{"formula": "cubic LaNiBi", "sg": "F-43m", "case": "(110) facet, 4.7 Å thick layer", "xc": "HSE06", "remark": "doubtful: it includes the strain energy of another functional's geometry", "surface energy [J/m²]": 0.8}
{"formula": "orthorhombic Ti5Nb", "sg": "Amm2", "case": "(010) facet, 8.2 Å thick layer", "xc": "PBEsol", "surface energy [J/m²]": 2.0}